formula & system & theory & result \\
\hline
vacancy-compensated layered hexagonal Zn$_{0.67}$Mg$_{0.33}$O (buckling fixed at zero, 4.17 cation% Li, 2.08% of O sites vacant) & stress-free, one quasi-random Zn30Mg16Li2O47 cell & r2SCAN+rVV10 & average AIM (Bader) charge of Zn 1.30 e; average AIM (Bader) charge of Mg 1.74 e; average AIM (Bader) charge of Li 0.89 e; average AIM (Bader) charge of O -1.46 e \\
ZnO in the flat-layer P6_3/mmc-type hexagonal structure (planarity imposed), with Na on 4.17% and Y on 4.17% of cation sites & stress-free, one quasi-random Zn44Na2Y2O48 cell & r2SCAN+rVV10 & average AIM (Bader) charge of Zn 1.30 e; average AIM (Bader) charge of Na 0.85 e; average AIM (Bader) charge of Y 2.16 e; average AIM (Bader) charge of O -1.32 e \\
ZnO with 8.33% cation-site Cd doping in the layered-hexagonal (h-BN-type) phase, layers held planar & clamped to the wurtzite phase's (0001) plane at +3% biaxial strain, one quasi-random Zn44Cd4O48 cell & r2SCAN+rVV10 & average AIM (Bader) charge of Zn 1.31 e; average AIM (Bader) charge of Cd 1.23 e; average AIM (Bader) charge of O -1.30 e \\